DFT results

formula, space group, theory, compression modulus [GPa]
Ba2SnF6, #71, SevenNet-0 (machine-learned potential), 61
TaMo2Mn, Immm, MACE-MPA-0 (machine-learned potential), 254
Sc2RhPt, #123, MACE-MPA-0 (machine-learned potential), 135
InAl4As3Bi2, #44, PET-OMAD-S (machine-learned potential), 52
CaPdO3, Cmcm, PBEsol, 157
PtGe2, #225, PBEsol, 132
MgSnF6, #225, PBEsol, 76
Sc3ZrO, #221, PET-OMAD-S (machine-learned potential), 86
YSc5N6, #164, PET-MAD-S 1.6 (machine-learned potential), 184
Pb4GeSn3, P-43m, PET-OMat-S (machine-learned potential), 31
CaSn2Sb, #123, HSE06, 49
In2Ga2AsSb3, #6, PET-OMat-S (machine-learned potential), 42
MgYGaGe2, #156, MACE-MPA-0 (machine-learned potential), 55
Ca2Fe2OS2F2, #139, PET-OMat-S (machine-learned potential), 72
RbKLiTiOF5, #44, PBEsol, 46
LiZn2AlO4, I-42m, MACE-MPA-0 (machine-learned potential), 114
TiTaGaAl, Pmmm, MACE-MPA-0 (machine-learned potential), 145
MgSc2Cu, P4/mmm, HSE06, 63
Ga3BP4, #25, GFN1-xTB (tight binding), 81
LaGaAl3, #107, PBEsol, 77
Ag4SnSb, #12, PET-OMAD-S (machine-learned potential), 78
Y2Ir2In, #71, PET-OMat-S (machine-learned potential), 111
ordered Ta0.5Nb0.5Ni3, #65, PET-OMAD-S (machine-learned potential), 218
TiRu3RhAl3, Amm2, PBEsol, 222
NaRhTe2, #164, PBEsol, 47
Cu3AlGa2S6, #12, PBEsol, 79
V3Zn6AlGa2, #12, PBEsol, 136
CaAl2Te4, #97, BEEF-vdW, 26
In3BP3Sb, #38, PET-MAD-S 1.6 (machine-learned potential), 69
MoCo5, Cmmm, PBEsol, 244
P2S3, #62, PET-OMat-S+D3(BJ) (machine-learned potential), 23
ordered Zn0.4Hg0.6Te, #119, Stillinger-Weber (force field), 46